Relaxed structures from a DFT study of Bi on Si's site at the 90° Shockley partial in Si (Fd-3m)

They can include metastable forms and reference structures, such as a clean host or a free molecule. Learned potentials proposed many of the starting structures, and made any amorphous part.

The defect in the dipole's cell (BiSi575, charge +1), relaxed in r2SCAN:
576
Lattice="18.8433 -18.9121 -0.0004 21.0148 18.9121 -0.0003 0 0 15.3992" pbc="T T T"
Si 23.084 -12.992 0.044
Si 18.675 -12.199 0.041
Si 25.256 -12.16 0.036
Si 11.93 -9.841 0.034
Si 14.17 -9.043 0
Si 9.706 -5.784 0.047
Si 26.256 9.062 0
Si 28.495 9.861 0.032
Si 15.179 12.151 0.043
Si 21.756 12.213 0.039
Si 17.346 12.999 0.043
Si 23.971 13 0.048
Si 21.01 -16.151 0.103
Si 16.565 -15.342 0.096
Si 16.46 -12.983 0.05
Si 7.476 -6.652 0.051
Si 9.696 -3.369 0.067
Si 31.768 -2.886 0.124
Si 5.069 -2.746 0.109
Si 35.37 2.765 0.113
Si 8.648 2.897 0.127
Si 30.72 3.403 0.085
Si 4.343 3.568 0.102
Si 30.715 5.815 0.053
Si 32.951 6.673 0.054
Si 17.249 15.353 0.103
Si 23.873 15.36 0.093
Si 19.425 16.162 0.103
Si 37.967 -0.392 0.198
Si 2.484 0.405 0.194
Si 4.741 -0.391 0.261
Si 35.717 0.41 0.269
Si 9.092 0.619 0.531
Si 31.318 -0.614 0.578
Si 11.36 0.628 1.421
Si 29.045 -0.619 1.455
Si 15.741 -0.395 1.688
Si 24.644 0.412 1.715
Si 26.366 -5.929 1.844
Si 26.422 -3.591 1.808
Si 13.148 -3.471 1.822
Si 19.894 -3.541 1.826
Si 28.635 -2.905 1.796
Si 15.447 -2.74 1.817
Si 22.128 -2.736 1.817
Si 22.392 -0.385 1.761
Si 18.002 0.395 1.751
Si 18.285 2.743 1.812
Si 24.964 2.757 1.822
Si 11.777 2.91 1.782
Si 27.264 3.497 1.836
Si 13.991 3.595 1.799
Si 20.52 3.552 1.825
Si 14.055 5.932 1.84
Si 15.295 -9.834 1.929
Si 21.946 -9.844 1.917
Si 28.52 -9.801 1.863
Si 17.526 -9.052 1.917
Si 24.142 -9.039 1.906
Si 30.739 -6.793 1.86
Si 17.557 -6.69 1.874
Si 24.16 -6.696 1.865
Si 13.085 -5.85 1.878
Si 19.789 -5.9 1.866
Si 20.631 5.911 1.864
Si 27.335 5.876 1.884
Si 16.261 6.698 1.864
Si 22.863 6.704 1.875
Si 9.687 6.796 1.858
Si 16.286 9.04 1.907
Si 22.899 9.066 1.916
Si 11.904 9.803 1.863
Si 18.48 9.853 1.915
Si 25.13 9.85 1.93
Si 17.703 -16.139 2.027
Si 19.899 -15.346 2.021
Si 13.094 -13.01 1.983
Si 19.789 -12.991 1.972
Si 15.321 -12.204 1.968
Si 21.986 -12.197 1.963
Si 10.814 -9.018 1.96
Si 10.827 -6.615 1.961
Si 32.917 -5.987 1.962
Si 6.319 -5.883 1.981
Si 32.859 -3.653 2.031
Si 6.247 -3.512 2.02
Si 34.988 -2.758 2.033
Si 8.467 -2.647 2.028
Si 31.962 2.665 2.033
Si 5.441 2.769 2.037
Si 34.184 3.53 2.02
Si 7.569 3.66 2.039
Si 7.509 5.991 1.967
Si 29.593 6.643 1.965
Si 29.609 9.045 1.961
Si 18.446 12.207 1.961
Si 25.108 12.221 1.967
Si 20.643 13.003 1.971
Si 20.539 15.358 2.02
Si 22.736 16.153 2.027
Si 1.421 -0.398 2.116
Si 39.031 0.414 2.116
Si 34.627 -0.411 2.205
Si 5.81 0.423 2.208
Si 8.089 -0.31 2.39
Si 32.347 0.327 2.408
Si 12.372 -0.303 3.417
Si 28.037 0.322 3.442
Si 25.744 -0.396 3.599
Si 14.665 0.406 3.587
Si 29.649 -3.753 3.739
Si 16.549 -3.537 3.748
Si 23.196 -3.53 3.745
Si 18.809 -2.75 3.747
Si 25.417 -2.739 3.723
Si 12.024 -2.644 3.739
Si 19.073 -0.399 3.685
Si 21.325 0.412 3.691
Si 14.997 2.749 3.716
Si 28.397 2.664 3.746
Si 21.604 2.762 3.748
Si 17.22 3.536 3.74
Si 10.774 3.757 3.733
Si 18.639 -9.839 3.847
Si 25.226 -9.825 3.835
Si 27.422 -9.052 3.79
Si 14.17 -9.043 3.849
Si 20.853 -9.047 3.836
Si 14.197 -6.663 3.808
Si 20.882 -6.689 3.795
Si 27.423 -6.733 3.772
Si 29.643 -6.058 3.772
Si 16.451 -5.899 3.794
Si 23.096 -5.887 3.785
Si 23.865 3.554 3.753
Si 17.327 5.891 3.782
Si 23.969 5.916 3.797
Si 10.78 6.061 3.771
Si 12.999 6.737 3.769
Si 19.539 6.699 3.793
Si 26.222 6.684 3.813
Si 13.003 9.057 3.789
Si 19.574 9.057 3.834
Si 15.2 9.831 3.832
Si 21.788 9.852 3.846
Si 16.562 -15.344 3.942
Si 16.459 -12.984 3.898
Si 23.086 -12.99 3.894
Si 18.675 -12.199 3.89
Si 25.258 -12.159 3.885
Si 11.931 -9.842 3.883
Si 7.474 -6.648 3.902
Si 9.705 -5.783 3.897
Si 9.695 -3.368 3.918
Si 30.727 3.39 3.917
Si 30.719 5.806 3.896
Si 32.951 6.672 3.9
Si 26.255 9.064 3.852
Si 28.492 9.867 3.883
Si 15.172 12.165 3.88
Si 21.758 12.211 3.888
Si 17.344 13 3.891
Si 23.972 12.999 3.898
Si 17.247 15.353 3.946
Si 23.875 15.359 3.942
Si 21.014 -16.15 3.952
Si 31.776 -2.89 3.967
Si 5.071 -2.747 3.959
Si 37.954 -0.392 4.041
Si 2.496 0.407 4.042
Si 35.365 2.762 3.955
Si 8.648 2.897 3.977
Si 4.345 3.57 3.952
Si 19.423 16.163 3.95
Si 4.748 -0.391 4.11
Si 35.697 0.405 4.103
Si 31.329 -0.613 4.373
Si 9.09 0.619 4.382
Si 29.063 -0.618 5.285
Si 11.359 0.628 5.272
Si 15.738 -0.395 5.537
Si 24.672 0.409 5.547
Si 28.642 -2.901 5.634
Si 22.409 -0.385 5.604
Si 17.997 0.396 5.601
Si 11.777 2.909 5.631
Si 13.991 3.595 5.649
Si 28.52 -9.8 5.712
Si 30.739 -6.793 5.707
Si 17.558 -6.688 5.724
Si 24.162 -6.694 5.714
Si 19.791 -5.899 5.715
Si 26.368 -5.926 5.691
Si 13.084 -5.85 5.728
Si 26.428 -3.587 5.653
Si 13.147 -3.47 5.672
Si 19.897 -3.54 5.675
Si 15.446 -2.739 5.666
Si 22.133 -2.734 5.665
Si 18.284 2.744 5.663
Si 24.971 2.754 5.67
Si 27.271 3.488 5.677
Si 20.518 3.553 5.675
Si 14.054 5.933 5.689
Si 20.63 5.912 5.715
Si 27.338 5.869 5.731
Si 16.261 6.697 5.709
Si 22.862 6.704 5.726
Si 9.687 6.796 5.708
Si 16.287 9.039 5.748
Si 11.904 9.804 5.712
Si 13.095 -13.008 5.829
Si 19.791 -12.989 5.82
Si 15.323 -12.203 5.816
Si 21.988 -12.196 5.812
Si 15.296 -9.833 5.778
Si 21.948 -9.842 5.766
Si 17.527 -9.051 5.766
Si 10.815 -9.018 5.808
Si 24.143 -9.037 5.755
Si 10.827 -6.614 5.81
Si 32.918 -5.989 5.809
Si 6.319 -5.883 5.834
Si 7.509 5.991 5.816
Si 29.594 6.643 5.805
Si 29.609 9.045 5.807
Si 22.899 9.067 5.767
Si 18.48 9.851 5.763
Si 25.13 9.851 5.781
Si 18.447 12.205 5.807
Si 25.108 12.221 5.819
Si 20.644 13.002 5.818
Si 17.705 -16.137 5.872
Si 19.9 -15.344 5.868
Si 32.864 -3.656 5.872
Si 6.246 -3.511 5.872
Si 34.992 -2.759 5.88
Si 8.466 -2.647 5.879
Si 39.04 0.417 5.948
Si 31.964 2.667 5.87
Si 5.44 2.769 5.888
Si 34.187 3.532 5.864
Si 7.569 3.66 5.89
Si 20.542 15.357 5.864
Si 22.737 16.153 5.874
Si 1.427 -0.398 5.957
Si 34.629 -0.412 6.049
Si 5.808 0.423 6.062
Si 8.088 -0.31 6.243
Si 32.347 0.326 6.211
Si 12.372 -0.303 7.267
Si 28.047 0.316 7.281
Si 25.749 -0.396 7.445
Si 14.665 0.406 7.438
Si 19.074 -0.399 7.53
Si 21.326 0.412 7.529
Si 27.422 -9.053 7.639
Si 20.883 -6.688 7.644
Si 27.422 -6.733 7.62
Si 29.642 -6.06 7.62
Si 16.452 -5.899 7.643
Si 23.097 -5.886 7.633
Si 29.646 -3.756 7.581
Si 16.549 -3.537 7.597
Si 23.199 -3.53 7.593
Si 18.809 -2.749 7.595
Si 25.422 -2.739 7.57
Si 12.024 -2.644 7.589
Si 14.997 2.749 7.566
Si 28.4 2.661 7.593
Si 21.606 2.762 7.595
Si 17.219 3.539 7.591
Si 23.867 3.552 7.599
Si 10.774 3.756 7.582
Si 17.325 5.895 7.632
Si 23.97 5.915 7.645
Si 10.78 6.06 7.62
Si 12.999 6.737 7.619
Si 19.538 6.701 7.644
Si 13.003 9.056 7.639
Si 16.464 -12.979 7.746
Si 23.084 -12.991 7.743
Si 18.678 -12.196 7.738
Si 25.257 -12.159 7.735
Si 11.932 -9.838 7.731
Si 18.64 -9.837 7.696
Si 25.225 -9.826 7.685
Si 14.171 -9.041 7.698
Si 20.855 -9.046 7.685
Si 14.198 -6.662 7.657
Si 9.706 -5.784 7.747
Si 30.725 3.411 7.743
Si 30.719 5.82 7.738
Si 26.225 6.68 7.66
Si 32.954 6.677 7.747
Si 19.573 9.059 7.685
Si 26.256 9.061 7.701
Si 15.204 9.819 7.677
Si 21.787 9.853 7.697
Si 28.495 9.861 7.734
Si 15.181 12.148 7.717
Si 21.756 12.213 7.739
Si 17.349 12.995 7.738
Si 23.97 13.001 7.749
Si 21.01 -16.15 7.803
Si 16.57 -15.338 7.789
Si 7.476 -6.652 7.753
Si 9.695 -3.369 7.768
Si 31.775 -2.896 7.803
Si 5.068 -2.746 7.81
Si 35.375 2.773 7.797
Si 8.648 2.896 7.827
Si 4.343 3.569 7.802
Si 17.256 15.348 7.787
Si 23.872 15.36 7.793
Si 19.43 16.161 7.796
Si 37.983 -0.391 7.876
Si 2.484 0.405 7.895
Si 35.743 0.42 7.915
Si 4.741 -0.391 7.962
Si 31.314 -0.619 8.17
Si 9.091 0.619 8.233
Si 29.057 -0.621 9.142
Si 11.36 0.629 9.122
Si 15.741 -0.395 9.387
Si 22.397 -0.385 9.446
Si 18.002 0.396 9.449
Si 24.652 0.411 9.38
Si 26.367 -5.928 9.54
Si 26.427 -3.588 9.503
Si 13.147 -3.471 9.522
Si 19.896 -3.54 9.523
Si 28.646 -2.907 9.482
Si 15.447 -2.74 9.516
Si 22.13 -2.734 9.512
Si 18.284 2.744 9.512
Si 24.969 2.754 9.518
Si 11.777 2.91 9.482
Si 27.272 3.486 9.524
Si 13.991 3.595 9.499
Si 20.52 3.552 9.524
Si 14.054 5.933 9.54
Si 15.3 -9.825 9.628
Si 21.946 -9.843 9.615
Si 28.52 -9.802 9.561
Si 17.531 -9.047 9.616
Si 24.142 -9.039 9.605
Si 30.736 -6.791 9.557
Si 17.559 -6.686 9.573
Si 24.16 -6.695 9.563
Si 32.929 -6.017 9.645
Si 13.085 -5.851 9.578
Si 19.791 -5.898 9.564
Si 20.631 5.911 9.564
Si 27.339 5.867 9.58
Si 16.26 6.701 9.562
Si 22.863 6.703 9.574
Si 9.687 6.794 9.557
Si 16.284 9.044 9.603
Si 22.899 9.066 9.616
Si 11.904 9.804 9.562
Si 18.479 9.853 9.615
Si 25.13 9.85 9.63
Si 17.699 -16.137 9.725
Si 19.897 -15.346 9.72
Si 13.107 -12.986 9.678
Si 19.789 -12.99 9.67
Si 15.333 -12.192 9.666
Si 21.986 -12.197 9.662
Si 10.815 -9.02 9.658
Si 10.827 -6.616 9.66
Si 6.319 -5.884 9.683
Si 32.889 -3.689 9.681
Si 6.246 -3.512 9.721
Si 35.006 -2.769 9.722
Si 8.466 -2.647 9.729
Si 31.98 2.739 9.69
Si 5.44 2.769 9.737
Si 34.21 3.562 9.709
Si 7.568 3.66 9.739
Si 7.508 5.99 9.666
Si 29.598 6.632 9.66
Si 29.611 9.038 9.66
Si 18.445 12.207 9.66
Si 25.107 12.221 9.668
Si 20.641 13.004 9.67
Si 20.538 15.36 9.718
Si 22.734 16.154 9.726
Si 1.414 -0.398 9.815
Si 32.506 0.429 9.815
Si 39.02 0.414 9.812
Si 34.715 -0.412 9.862
Si 5.808 0.423 9.91
Si 8.087 -0.31 10.092
Si 12.373 -0.304 11.117
Si 27.987 0.33 11.118
Si 25.705 -0.394 11.287
Si 14.666 0.406 11.287
Si 29.62 -3.777 11.436
Si 16.549 -3.537 11.447
Si 23.192 -3.533 11.441
Si 18.81 -2.749 11.445
Si 25.413 -2.742 11.416
Si 12.024 -2.645 11.439
Si 19.077 -0.399 11.38
Si 21.33 0.411 11.381
Si 14.998 2.749 11.416
Si 28.394 2.661 11.445
Si 21.605 2.762 11.445
Si 17.22 3.538 11.44
Si 23.866 3.552 11.448
Si 10.774 3.757 11.432
Si 18.639 -9.838 11.546
Si 25.22 -9.832 11.535
Si 27.417 -9.064 11.489
Si 14.171 -9.043 11.549
Si 20.853 -9.048 11.536
Si 14.197 -6.663 11.507
Si 20.88 -6.69 11.493
Si 27.409 -6.748 11.47
Si 29.628 -6.081 11.475
Si 16.452 -5.899 11.493
Si 23.094 -5.889 11.483
Si 17.326 5.894 11.482
Si 23.97 5.915 11.494
Si 10.78 6.062 11.471
Si 12.999 6.738 11.469
Si 19.539 6.7 11.493
Si 26.224 6.681 11.508
Si 13.003 9.058 11.489
Si 19.573 9.058 11.535
Si 26.256 9.061 11.55
Si 15.201 9.829 11.533
Si 21.787 9.853 11.546
Si 16.563 -15.34 11.642
Si 16.46 -12.98 11.598
Si 23.082 -12.994 11.593
Si 18.676 -12.198 11.59
Si 25.254 -12.164 11.585
Si 11.931 -9.841 11.582
Si 7.476 -6.652 11.602
Si 9.706 -5.784 11.597
Si 9.696 -3.369 11.617
Si 31.806 -3.1 11.648
Si 30.739 3.37 11.616
Si 30.726 5.796 11.595
Si 32.956 6.672 11.6
Si 28.495 9.862 11.583
Si 15.174 12.162 11.582
Si 21.756 12.212 11.589
Si 17.345 12.999 11.591
Si 23.971 13 11.598
Si 17.249 15.353 11.648
Si 23.873 15.36 11.643
Si 21.009 -16.151 11.653
Si 5.069 -2.747 11.659
Si 37.947 -0.39 11.745
Si 2.486 0.405 11.745
Si 35.362 2.776 11.656
Si 8.648 2.897 11.677
Si 4.342 3.567 11.652
Si 19.423 16.165 11.652
Si 4.742 -0.391 11.811
Si 35.688 0.42 11.81
Bi 31.3 -0.543 12.011
Si 9.091 0.619 12.082
Si 11.36 0.628 12.972
Si 28.78 -0.639 13.061
Si 15.741 -0.395 13.237
Si 24.656 0.413 13.248
Si 22.399 -0.384 13.303
Si 18.003 0.396 13.299
Si 11.777 2.91 13.331
Si 13.991 3.595 13.349
Si 28.519 -9.802 13.413
Si 30.737 -6.795 13.412
Si 17.559 -6.687 13.423
Si 24.15 -6.703 13.414
Si 13.085 -5.851 13.428
Si 19.791 -5.898 13.414
Si 26.355 -5.945 13.392
Si 26.398 -3.609 13.352
Si 13.148 -3.471 13.372
Si 19.896 -3.54 13.374
Si 28.618 -2.945 13.351
Si 15.448 -2.74 13.366
Si 22.131 -2.734 13.364
Si 18.285 2.744 13.362
Si 24.967 2.756 13.369
Si 27.267 3.492 13.376
Si 20.52 3.552 13.374
Si 14.054 5.933 13.389
Si 20.631 5.911 13.414
Si 27.338 5.871 13.429
Si 16.261 6.7 13.411
Si 22.863 6.703 13.424
Si 9.687 6.794 13.408
Si 11.904 9.801 13.414
Si 13.101 -12.994 13.534
Si 19.787 -12.992 13.521
Si 15.328 -12.196 13.519
Si 21.985 -12.2 13.512
Si 15.298 -9.828 13.479
Si 21.943 -9.847 13.466
Si 10.815 -9.02 13.509
Si 17.529 -9.049 13.466
Si 24.138 -9.045 13.455
Si 10.827 -6.616 13.51
Si 32.925 -6.01 13.525
Si 6.319 -5.884 13.532
Si 7.508 5.99 13.516
Si 29.598 6.631 13.508
Si 16.285 9.043 13.453
Si 29.612 9.038 13.507
Si 22.899 9.066 13.466
Si 18.479 9.853 13.465
Si 25.13 9.85 13.479
Si 18.445 12.207 13.511
Si 25.108 12.221 13.517
Si 20.641 13.004 13.519
Si 17.698 -16.138 13.576
Si 19.896 -15.347 13.57
Si 32.88 -3.682 13.613
Si 6.246 -3.512 13.571
Si 34.995 -2.76 13.585
Si 8.466 -2.647 13.578
Si 31.978 2.712 13.607
Si 5.439 2.769 13.587
Si 34.203 3.552 13.576
Si 7.568 3.659 13.589
Si 20.538 15.36 13.569
Si 22.734 16.154 13.575
Si 1.415 -0.398 13.661
Si 39.023 0.414 13.661
Si 34.65 -0.409 13.774
Si 5.808 0.422 13.76
Si 8.087 -0.31 13.941
Si 32.43 0.429 14.131
Si 12.374 -0.303 14.966
Si 27.963 0.346 15.06
Si 14.667 0.406 15.137
Si 19.075 -0.399 15.232
Si 25.692 -0.4 15.167
Si 21.328 0.412 15.235
Si 27.421 -9.054 15.34
Si 20.879 -6.691 15.345
Si 27.42 -6.734 15.322
Si 29.641 -6.061 15.324
Si 16.452 -5.899 15.343
Si 23.092 -5.891 15.336
Si 29.643 -3.756 15.302
Si 16.549 -3.537 15.297
Si 23.189 -3.535 15.294
Si 18.81 -2.75 15.295
Si 25.411 -2.748 15.276
Si 12.025 -2.644 15.288
Si 14.998 2.749 15.265
Si 28.385 2.681 15.301
Si 21.605 2.762 15.295
Si 17.22 3.538 15.29
Si 23.866 3.553 15.3
Si 10.774 3.756 15.282
Si 17.326 5.894 15.332
Si 23.97 5.915 15.344
Si 10.78 6.061 15.321
Si 12.999 6.736 15.319
Si 19.539 6.7 15.343
Si 13.003 9.055 15.34
Si 18.638 -9.839 15.397
Si 25.224 -9.827 15.385
Si 20.852 -9.049 15.386
Si 14.197 -6.663 15.357
Si 26.224 6.682 15.36
Si 19.573 9.058 15.385
Si 15.203 9.821 15.387
Si 21.787 9.853 15.396
